Computed values

Within r2SCAN, the (110) surface plane of monoclinic Sc8C2N3 (C2/m) (16.6 Å slab) is found to have an average distance from each atom to its closest neighbor of 2.197 Å, a vertical distance between the film's topmost and bottommost nuclei of 15.45 Å and a shortest nearest-neighbor distance of 2.100 Å.
The (010) surface of TiPt (Pnma) (8.9 Å film) was studied in PBEsol, where its average distance from each atom to its closest neighbor equals 2.569 Å, its vertical distance between the film's topmost and bottommost nuclei equals 6.573 Å and its shortest nearest-neighbor distance equals 2.525 Å.
Within PBEsol, the (100) surface plane of orthorhombic VUC2 (Pnma) (11.0 Å slab) is found to have an average distance from each atom to its closest neighbor of 2.073 Å, a vertical distance between the film's topmost and bottommost nuclei of 9.955 Å and a shortest nearest-neighbor distance of 1.894 Å.
Within r2SCAN, the (10-10) surface plane of rhombohedral BiSn3Te4 (R-3m) (5.3 Å slab) is found to have an average distance from each atom to its closest neighbor of 2.925 Å, a vertical distance between the film's topmost and bottommost nuclei of 5.021 Å and a shortest nearest-neighbor distance of 2.884 Å.
The (100) surface plane of tetragonal IrRuLaP2 (P4/nmm) (8.4 Å slab) was studied in r2SCAN, where its average distance from each atom to its closest neighbor equals 2.461 Å, its vertical distance between the film's topmost and bottommost nuclei equals 6.692 Å and its shortest nearest-neighbor distance equals 2.284 Å.
The (001) surface plane of monoclinic SnGaAu3 (P21/m) (8.6 Å slab) was studied in r2SCAN, where its average distance from each atom to its closest neighbor equals 2.598 Å, its vertical distance between the film's topmost and bottommost nuclei equals 7.342 Å and its shortest nearest-neighbor distance equals 2.505 Å.
Within r2SCAN, the (11-20) surface plane of hcp Au (4.3 Å slab) is found to have an average distance from each atom to its closest neighbor of 2.784 Å, a vertical distance between the film's topmost and bottommost nuclei of 2.775 Å and a shortest nearest-neighbor distance of 2.775 Å.
Within HSE06, the (100) surface plane of tetragonal NbNaK2Se4 (I-42m) (4.0 Å slab) is found to have an average distance from each atom to its closest neighbor of 2.746 Å, a vertical distance between the film's topmost and bottommost nuclei of 2.542 Å and a shortest nearest-neighbor distance of 2.418 Å.
Within r2SCAN, the (100) surface of PtB (I4/mmm) (5.7 Å film) is found to have an average distance from each atom to its closest neighbor of 1.898 Å, a vertical distance between the film's topmost and bottommost nuclei of 3.712 Å and a shortest nearest-neighbor distance of 1.675 Å.
Within r2SCAN, the (10-11) surface of Co2ZnSn4 (R-3m) (3.6 Å film) is found to have an average distance from each atom to its closest neighbor of 2.503 Å, a vertical distance between the film's topmost and bottommost nuclei of 1.932 Å and a shortest nearest-neighbor distance of 2.473 Å.
The (001) surface of BaMgO2 (Pnma) (6.0 Å film) was studied in PBEsol, where its average distance from each atom to its closest neighbor equals 2.078 Å, its vertical distance between the film's topmost and bottommost nuclei equals 4.122 Å and its shortest nearest-neighbor distance equals 1.899 Å.
The (010) surface of Sr4Cu2Al3 (C2/m) (4.0 Å film) was studied in PBEsol, where its average distance from each atom to its closest neighbor equals 2.671 Å, its vertical distance between the film's topmost and bottommost nuclei equals 3.223 Å and its shortest nearest-neighbor distance equals 2.390 Å.